Simulation summary

When a (101̄1) slab of PtAg₂ in #164 (t_film = 11.4 Å) is calculated with HISS, the density of states within about 0.2 eV of the Fermi level is 0.271 states/eV per atom.